Simulation summary

| crystal | space group | system | functional | z$_{max}$ − z$_{min}$ of the non-H nuclei in the slab [Å] | d$_{min}$ (non-H atoms only) [Å] |
|---|---|---|---|---|---|
| tetragonal SnSi$_{2}$Ge$_{3}$ | I$\bar{4}$m2 | (100) surface plane, 6.1-Å-thick slab passivated with hydrogen | DFT-PBEsol | 4.138 | 2.384 |
| hexagonal diamond Sn | - | (0001) surface plane, 11.6-Å-thick slab passivated with hydrogen | DFT-PBE | 8.532 | 2.855 |
| Ge | - | (001) surface plane, 5.7-Å-thick slab passivated with hydrogen | DFT-PBEsol | 4.172 | 2.439 |
| 3C-SiC | - | (110) surface plane, 12.4-Å-thick slab passivated with hydrogen | DFT-PBE | 10.81 | 1.875 |
| wurtzite SiGe | P63mc | (11-20) surface, 3.9 Å film, hydrogen-capped | DFT-PBEsol | 1.918 | 2.382 |
| cubic C | Fd$\bar{3}$m | (110) surface plane, 18.9-Å-thick slab passivated with hydrogen | DFT-r2SCAN | 17.57 | 1.521 |
| Si | - | (110) surface plane, 11.5-Å-thick slab passivated with hydrogen | DFT-PBEsol | 9.581 | 2.345 |
| trigonal GeSi$_{2}$ | P3m1 | (11$\bar{2}$0) surface plane, 5.8-Å-thick slab passivated with hydrogen | DFT-PBEsol | 3.895 | 2.342 |
| orthorhombic ordered Ge$_{0.75}$Si$_{0.25}$ | Imm2 | (010) surface plane, 6.5-Å-thick slab passivated with hydrogen | DFT-r2SCAN | 4.008 | 2.365 |
| SnGe5 | P3m1 | (11-20) surface, 8.4 Å film, hydrogen-capped | DFT-PBE | 6.524 | 2.470 |
| trigonal ordered Sn$_{0.5}$Ge$_{0.25}$Si$_{0.25}$ | P3m1 | (11$\bar{2}$0) surface plane, 6.4-Å-thick slab passivated with hydrogen | DFT-PBE | 4.602 | 2.443 |
| Si5C | I-4m2 | (100) surface, 3.6 Å film, hydrogen-capped | DFT-PBEsol | 2.797 | 1.899 |
| Ge4Si | C2/m | (100) surface, 17.1 Å film, hydrogen-capped | DFT (LDA) | 15.86 | 2.370 |
| rhombohedral ordered Sn$_{0.75}$Si$_{0.25}$ | R3m | (11$\bar{2}$0) surface plane, 6.7-Å-thick slab passivated with hydrogen | DFT-PBE | 4.609 | 2.613 |
| rhombohedral ordered Sn$_{0.5}$Ge$_{0.5}$ | R$\bar{3}$m | (0001) surface plane, 14.1-Å-thick slab passivated with hydrogen | DFT-PBEsol | 11.18 | 2.455 |
| trigonal ordered Si$_{0.5}$Ge$_{0.25}$Sn$_{0.25}$ | P3m1 | (11$\bar{2}$0) surface plane, 6.1-Å-thick slab passivated with hydrogen | DFT-PBEsol | 4.210 | 2.393 |
| orthorhombic Si$_{3}$GeSn$_{2}$ | Imm2 | (100) surface plane, 4.1-Å-thick slab passivated with hydrogen | DFT-PBEsol | 2.341 | 2.333 |
| SnGeSi | Cm | (010) surface, 4.2 Å film, hydrogen-capped | DFT-PBEsol | 2.504 | 2.341 |
| SnGe2 | Imm2 | (010) surface, 19.3 Å film, hydrogen-capped | DFT-PBE | 17.02 | 2.483 |
| rhombohedral ordered Sn$_{0.25}$Si$_{0.75}$ | R3m | (11$\bar{2}$0) surface plane, 6.1-Å-thick slab passivated with hydrogen | DFT-PBE | 4.256 | 2.358 |
| SiSn | Amm2 | (010) surface, 8.4 Å film, hydrogen-capped | DFT-PBEsol | 8.326 | 2.345 |
| orthorhombic Ge$_{2}$Si | Cmcm | (001) surface plane, 13.1-Å-thick slab passivated with hydrogen | DFT-PBE | 10.64 | 2.381 |
| orthorhombic SnGeSi$_{4}$ | Imm2 | (010) surface plane, 6.1-Å-thick slab passivated with hydrogen | DFT-PBE | 4.115 | 2.355 |
| rhombohedral ordered Ge$_{0.25}$Si$_{0.75}$ | R3m | (11$\bar{2}$0) surface plane, 5.9-Å-thick slab passivated with hydrogen | DFT-PBE | 3.919 | 2.355 |